compound  symmetry  system  theory  remark  result
rhombohedral Nb$_2$Cr$_3$Al  R$\bar{3}$m  $\mathrm{Al_{Nb}}^{×}$ defect, 24-atom cell  TM  -  density of states within about 0.4 eV of the Fermi energy 0.766 states/eV per atom
monoclinic NbWMo$_2$Te$_8$  Pm  $\mathrm{Sb_{Te}}$ defect (site 7 of 8), 1 in 32  HSE06+D3(BJ)  -  density of states within about 0.4 eV of the Fermi energy 0.240 states/eV per atom
rhombohedral PtPdGe$_4$  R$\bar{3}$m  -  r2SCAN meta-GGA  -  density of states within about 0.4 eV of the Fermi energy 0.368 states/eV per atom
orthorhombic Y$_2$IrRh$_3$Ge$_4$  C222  $\mathrm{In_{Ge}}$ defect (next to 1 Ge and 4 Rh), 1 in 12  optB88-vdW  -  density of states within about 0.4 eV of the Fermi energy 0.462 states/eV per atom
Ba2CaReO6  Fm-3m  -  DFT (PBEsol)  -  density of states within about 0.4 eV of the Fermi energy 0.451 states/eV per atom
monoclinic Ag$_4$In$_5$  C2/m  $\mathrm{Ga_{In}}$ defect (10-fold site), 1 in 15  DFT (PBEsol)  -  density of states within about 0.4 eV of the Fermi energy 0.306 states/eV per atom
tetragonal La$_5$CoSn  P4/mmm  $\mathrm{Ni_{Co}}$ defect, 1 in 4  r2SCAN meta-GGA  -  density of states within about 0.4 eV of the Fermi energy 1.130 states/eV per atom
trigonal IrAl$_2$  P31m  $\mathrm{Zn_{Al}}$ defect (13-fold site), 1 in 36  r2SCAN meta-GGA  -  density of states within about 0.4 eV of the Fermi energy 0.247 states/eV per atom
Hf7C3  R-3m  neutral Hf vacancy (site 1 of 4), 30-atom cell  r2SCAN+SOC  -  density of states within about 0.4 eV of the Fermi energy 0.618 states/eV per atom
cubic PuCo$_2$  Fd$\bar{3}$m  $\mathrm{Pd_{Co}}$ defect, 1 in 16  N12  doubtful  density of states within about 0.4 eV of the Fermi energy 2.376 states/eV per atom; spin polarization near the Fermi level 73.84 %; total spin moment per cell 28.79 μ_B; max. atomic spin moment m$_s$ 5.012 μ_B
cubic LaYOs$_4$  F$\bar{4}$3m  $\mathrm{Sr_{Y}}$ defect, 1 in 4  r2SCAN meta-GGA  -  density of states within about 0.4 eV of the Fermi energy 1.022 states/eV per atom
trigonal SnPt$_4$Se$_{10}$  P$\bar{3}$m1  $\mathrm{S_{Se}}$ defect (site 5 of 5), 10% S  GFN1-xTB (tight binding)  -  density of states within about 0.4 eV of the Fermi energy 0.450 states/eV per atom